Calculated properties

Q: What does r2SCAN+rVV10 give for LaZn13 (space group Fm-3c)?
A: The mass per unit volume is 7.62 g/cm³, the formation energy with respect to competing phases is -18 meV atom⁻¹, the E_coh per atom is 2.12 eV per atom and the density of states at the Fermi level is 0.23 per eV per atom.

Task: estimate the GGA-PBE result for orthorhombic Na3VOS3 (space group No. 36).
Answer: mass per unit volume 2.21 g/cm³, formation energy with respect to competing phases -23 meV atom⁻¹ and E_coh per atom 4.00 eV per atom

Task: estimate the r2SCAN meta-GGA result for Na2FeScO4 (space group P2/m).
Answer: mass per unit volume 3.95 g/cm³, formation energy with respect to competing phases 38 meV atom⁻¹ and E_coh per atom 5.19 eV per atom

Task: estimate the r2SCAN+rVV10 result for monoclinic K4V5O14 (space group No. 5).
Answer: mass per unit volume 2.83 g/cm³, formation energy with respect to competing phases 44 meV atom⁻¹ and E_coh per atom 5.51 eV per atom